With r2SCAN on HSE06 geometries, we obtain for the C–vacancy complex (C_N–Vac_N) in BN (No. 216) (charge -1, spin 1/2, about Cs symmetry, nucleus: B with 4 N at 1.55 to 1.56 Å, 2.52 Å from the atom with the most spin, mean of 2 alike) (remark: in a test radical the isotropic part was over 25% off the all-electron value) an isotropic ¹¹B hyperfine coupling constant of 12.4 MHz and an A_dip(¹¹B) (A∥ = A_iso + 2A_dip) of 1.31 MHz.